* tetragonal BaFe2As2 (I4/mmm), (101) surface, 7.5 Å film: MACE-MPA-0 (machine-learned potential) surface energy 0.87 J/m2
* orthorhombic intermetallic MgSc2In (#63), neutral scandium-on-indium antisite, 32-atom cell, from the pure elements: PET-OMat-S (machine-learned potential) formation energy 1.70 eV
* monoclinic hafnium tritelluride (HfTe3) (#11): HSE density of states within about 0.4 eV of the Fermi level 0.218 states/eV per atom
* intermetallic ZrMnPt2, (100) film, about 8 Å thick: HSE magnetic moment 1.16 μB/atom
* Pd6AuSb2 (C2/m), (010) surface, 6.2 Å film: GGA-PBEsol work function 4.90 eV
* In2Ga4Te5Se, antimony on the tellurium site (site 3 of 5) in a sheet, 1 in 15: LDA (remark: doubtful) net spin moment of the cell 0.475 μB, largest spin moment on one atom 0.171 μB
* CaZnO2 (P3121), (10-10) surface, 6.3 Å film: HSE calculated smallest direct gap 3.710 eV
* intermetallic Hf5AlPb2, (101) film, about 7 Å thick, with Bi for the outermost Pb: HSE calculated band gap 0.00 eV
* Ca2Ga2O5 (Ima2), C substituting for O (4-fold site), 1 in 20: optPBE-vdW (remark: doubtful: it includes the strain energy of another functional's geometry) substitution energy 7.94 eV
* triclinic Cd2CuP2O8 (#2), (001) surface plane, 6.5 Å film: GGA-PBEsol electron affinity 5.65 eV
* cubic intermetallic Ni3In (#221): PBEsol+DMFT largest lasting moment of a d shell in the paramagnet 0.193 μB, largest instantaneous moment of a d shell 0.998 μB, mass enhancement of the quasiparticles 1.857
* cubic intermetallic MgYNiCu (#216): WC density of states within about 0.2 eV of the Fermi level 0.680 states/eV per atom, mean Fermi velocity 5.317 10⁵ m/s